MgMnCu₂S₄ (I4̄2m, No. 121) | GGA-PBEsol | elastic constant C13: 71.12 GPa | elastic constant C33: 95.54 GPa | elastic constant C44: 17.89 GPa | largest spin moment on one atom: 2.927 μB | Poisson's ratio (Hill average): 0.410 | longitudinal speed of sound in a polycrystal: 5.158 km/s
MgGeN2 (I-42d) | GGA-PBEsol | elastic constant C13: 135.5 GPa | elastic constant C33: 176.1 GPa | elastic constant C44: 134.7 GPa | Poisson's ratio (Hill average): 0.283 | longitudinal speed of sound in a polycrystal: 7.691 km/s | transverse speed of sound in a polycrystal: 4.230 km/s